Simulation summary

Task: estimate the SevenNet-0 (machine-learned potential) result for TiWCo9Cu (R3m).
Answer: lowest zone-centre optic mode frequency (negative when imaginary) 87.13 cm^-1

Task: estimate the PBEsol result for CaWSe4 (I41/a).
Answer: atomic volume 27 A^3/atom

Task: estimate the PET-OMAD-S (machine-learned potential) result for Al3Ga3S6TeSe2 (Cm) (+3% biaxial (001) strain at constant perpendicular cell length).
Answer: E_strained − E_unstrained 10.37 meV/atom and mean in-plane stress σ∥ (positive = tensile) 2.235 GPa

Q: What does mBJ give for KIrTe2 (P-3m1)?
A: The calculated lowest direct bandgap is 1.605 eV.

Task: estimate the HSE06 result for MgScNO (Pbcm) (at a pressure of 4.5 GPa).
Answer: lattice parameter along the a axis 7.260 Å, unit-cell parameter b 6.050 Å, cell length c 4.356 Å, ρ 3.446 g/cm3, mean distance to the closest neighbouring atom 2.030 Å and minimum first-shell distance around N 2.067 Å

Q: What does rSCAN give for InAlNAs (R3m)?
A: The DOS within ~0.2 eV of EF is 0.082 states/eV per atom.

Task: estimate the CAM-B3LYP result for Rb2NaNF6 (Fm-3m) (using the Cs2NaNF6 cell parameters).
Answer: calculated lowest direct bandgap 7.213 eV

Q: What does r2SCAN give for CeNi2In (Fm-3m)?
A: The DOS within ~0.2 eV of EF is 1.272 states/eV per atom and the mean Fermi speed is 2.873 10⁵ m/s.

Task: estimate the rev-vdW-DF2 result for S2I (C2/m).
Answer: ρ 3.939 g/cm3, mean distance to the closest neighbouring atom 2.411 Å, lattice parameter along the a axis 13.53 Å, unit-cell parameter b 3.603 Å, cell length c 7.142 Å and β (conventional cell) 112.3 deg

Q: What does LDA give for Al5N4As (R-3m)?
A: The atomic volume is 10 A^3/atom.

Task: estimate the PBEsol result for Ta4InSnC2 (P-6m2).
Answer: atomic volume 15 A^3/atom

Task: estimate the r2SCAN result for AuInGeSe2S2 (C2) (+1.6% uniaxial deformation along [100]).
Answer: E_strained − E_unstrained 1.497 meV/atom and σ (uniaxial, tension positive) 1.206 GPa

Task: estimate the HSE06 result for LaYO3 (P-6m2) (+1.6% biaxial (0001) strain at constant perpendicular cell length).
Answer: mean distance to the closest neighbouring atom 2.351 Å, minimum first-shell distance around Y 2.327 Å and longest Y–neighbour distance in the first coordination sphere 2.327 Å

Task: estimate the PBEsol result for Ti2Rh (I4/mmm) (-3% uniaxial deformation along [001]).
Answer: DOS within ~0.2 eV of EF 0.523 states/eV per atom, mean Fermi speed 3.867 10⁵ m/s, E_strained − E_unstrained 7.894 meV/atom and σ (uniaxial, tension positive) -5.792 GPa

Task: estimate the r2SCAN result for ScPt2Au (P4/mmm).
Answer: optical reflectivity at a wavelength of 589 nm 64.58 %, index of refraction n for 589 nm light 5.703, k at 589 nm 4.412 and k at 193 nm 1.824

Q: What does PBEsol give for V7Rh6 (R-3m)?
A: The atomic volume is 14 A^3/atom.